Computed values

When ordered PdSe0.5Te1.25S0.25 (space group P1) is calculated with MS-PBEl (remark: doubtful: it includes the strain energy of another functional's geometry), the energy of mixing from Pd2SeS3 and Pd2SeTe3 in the P21 structure is 30.24 meV/atom.